When tetragonal YTi2S4I [P4/mmm] (ε_biax = -3% in the (001) plane) is calculated with LDA, the density of states within about 0.2 eV of the Fermi level is 0.790 states/eV per atom. We ran r2SCAN on orthorhombic magnesium aluminate (MgAl2O4) [Cmcm] (ε_biax = +2.4% in the (001) plane) and found that its energy relative to the unstrained cell is 13.66 meV/atom and its mean in-plane stress, positive in tension is 10.64 GPa. When CdIn2SiO6 [R3] (+4.5% uniaxial strain along [0001]) is calculated with evGW0@r2SCAN, the calculated smallest direct gap is 2.777 eV. We ran DD-r2SCANH on triclinic C4H12F4O2Se2Sn2 [P-1] and found that its calculated band gap is 6.33 eV. When trigonal Y2Ni4In3 [P-3m1] is calculated with PBEsol, the density of states within about 0.2 eV of the Fermi level is 0.641 states/eV per atom. When Sr2CdO2I2 [C2/m] is calculated with PBEsol, the mean electron mass is 0.31 m_e. When orthorhombic La3LuCu4Sn2 [Amm2] is calculated with PET-OMat-S (machine-learned potential), the energy of formation is -0.43 eV/atom. We ran r2SCAN on TiRh [Pmma] and found that its energy of formation is -0.82 eV/atom. Experimentally, TiRh (phase not stated) has a formation enthalpy of -143 kJ/mol (calorimetry at 1400 K, high-temperature mixing calorimetry). When tetragonal VPt3Zn2 [P4/mmm] (ε_biax = +1.6% in the (001) plane) is calculated with r2SCAN, the strain normal to the (001) plane is -1.922 %. We ran r2SCAN+D3(BJ) on monoclinic Zr2SnSSe5 [Cm] and found that its density is 5.229 g/cm³, its mean distance to the nearest neighbour is 2.633 Å, its lattice constant a is 6.578 Å, its lattice constant b is 11.33 Å, its lattice constant c is 6.204 Å and its β of the conventional cell is 90.52 °. When Sc6AlGaO [P4/nmm] is calculated with OFR2, the density of states within about 0.4 eV of the Fermi level is 0.990 states/eV per atom. We ran MACE-MPA-0 (machine-learned potential) on SrCu2O3 [Cmmm] (-3% uniaxial strain along [001]) and found that its volume is 13.3 Å³/atom. When tetragonal TaNbW6 [P4/mmm] (ε_biax = +3% in the (001) plane) is calculated with PBEsol (remark: doubtful: the k-mesh, or the interpolation on it, may be too coarse), the density of states within about 0.2 eV of the Fermi level is 0.387 states/eV per atom. When orthorhombic TaFeN4 [P21212] (fixed FeRuN4 cell) is calculated with HSE06, the density of states within about 0.4 eV of the Fermi level is 0.241 states/eV per atom. When cubic TiMn4Mo [F-43m] is calculated with PET-OMat-S (machine-learned potential) (remark: without LO-TO splitting), the top optical phonon is 339 cm-1. When monoclinic Y2In4O9 [Cm] (ε_biax = -1% in the (001) plane) is calculated with r2SCAN, the calculated band gap is 2.28 eV.